First-principles data

Task: estimate the r2SCAN meta-GGA result for VLiCs<sub>2</sub>I<sub>6</sub> (P-3m1, No. 164) (+1% [0001] uniaxial strain).
Answer: net spin moment 0.20 μB/atom

Q: What does HSE06 hybrid DFT give for Ag<sub>2</sub>Hg<sub>5</sub>V (I4/mmm, No. 139)?
A: The net spin moment is 0.43 μB/atom.

Q: What does HSE12s give for Al<sub>3</sub>Cu<sub>6</sub>Eu<sub>2</sub>Ba (C2/m, No. 12)?
A: The net spin moment is 1.27 μB/atom.

Q: What does WC give for NiAgI<sub>4</sub> (C2, No. 5) (shear strain of +4.5% between the [010] and [100] directions)?
A: The net spin moment is 0.00 μB/atom.

Q: What does GGA-PBEsol give for RbCuInF6 (P312)?
A: The net spin moment is 0.11 μB/atom.

Q: What does GGA-PBEsol give for Fe<sub>2</sub>Nb (Fd-3m, No. 227) (alternating spin-up and spin-down (001) planes)?
A: The net spin moment is 0.00 μB/atom.

Task: estimate the r2SCAN+D3(BJ) result for W<sub>3</sub>VSe<sub>7</sub>Te (P3m1, No. 156).
Answer: net spin moment 0.08 μB/atom

Q: What does vdW-DF-cx give for TiNb3S4Se4 (P3m1)?
A: The net spin moment is 0.00 μB/atom.

Q: What does HSE06 hybrid DFT give for VNiO<sub>4</sub> (Imma, No. 74) (biaxially strained by -1.2% in the (001) plane)?
A: The net spin moment is 0.17 μB/atom.

Task: estimate the rVV10 result for Co<sub>2</sub>MnGe (Fm-3m, No. 225) (biaxially strained by +1% in the (111) plane).
Answer: net spin moment 1.25 μB/atom
Experimentally, unstrained Co2MnGe (Fm-3m) has a saturation moment per atom of 1.27 μB (low temperature compared to Tc, SQUID magnetometry).

Task: estimate the PBEsol+SOC result for VZrHf<sub>2</sub>O<sub>8</sub> (P-42m, No. 111).
Answer: net spin moment 0.08 μB/atom

Q: What does GGA-PBEsol give for AlMn<sub>3</sub>Ta<sub>2</sub> (Cmmm, No. 65)?
A: The net spin moment is 0.29 μB/atom.

Task: estimate the HSE06 hybrid DFT result for Gd<sub>2</sub>CN<sub>2</sub>O<sub>2</sub> (P-3m1, No. 164) (biaxially strained by -1.6% in the (0001) plane).
Answer: net spin moment 2.00 μB/atom

Q: What does HSE06 hybrid DFT give for CoPd2 (Cmcm) (spins up-down-up-down)?
A: The net spin moment is 0.01 μB/atom.

Task: estimate the AM05 result for Pd<sub>4</sub>Fe (I4/m, No. 87) (up-up-down spin configuration).
Answer: net spin moment 0.28 μB/atom

Task: estimate the HSE06 hybrid DFT result for SnCuU (P6<sub>3</sub>/mmc, No. 194) (biaxially strained by +2% in the (0001) plane).
Answer: net spin moment 0.96 μB/atom

Q: What does MS0 give for RuCr<sub>3</sub>V<sub>2</sub> (R-3m, No. 166)?
A: The net spin moment is 0.24 μB/atom.

Q: What does PBEsol+U+SOC give for gamma-nickel(II) orthosilicate (-1.5% [111] uniaxial strain)?
A: The net spin moment is 0.57 μB/atom.

Task: estimate the HSE06 hybrid DFT result for plutonium(III) hydride (P6<sub>3</sub>/mmc, No. 194).
Answer: net spin moment 1.25 μB/atom

Task: estimate the r2SCAN+rVV10+SOC result for C<sub>12</sub>H<sub>36</sub>Cl<sub>12</sub>O<sub>6</sub>S<sub>6</sub>Tc<sub>3</sub> (P-1, No. 2).
Answer: net spin moment 0.12 μB/atom

Q: What does GGA-PBEsol give for A15 vanadium-gallium (alternating spin-up and spin-down (111) planes) (remark: doubtful)?
A: The net spin moment is 0.00 μB/atom.

Task: estimate the GGA-PBEsol result for CuFeNiCo (Pmm2, No. 25).
Answer: net spin moment 1.18 μB/atom

Task: estimate the SCAN+rVV10 result for GaNiO<sub>3</sub> (P6<sub>3</sub>/mmc, No. 194) (using the MnGaO<sub>3</sub> cell parameters).
Answer: net spin moment 0.20 μB/atom

Q: What does r2SCAN meta-GGA give for InAl<sub>2</sub>GaCo<sub>3</sub> (C2/m, No. 12) ((001) plane strained biaxially by -4.5%, remaining dimensions unchanged)?
A: The net spin moment is 0.15 μB/atom.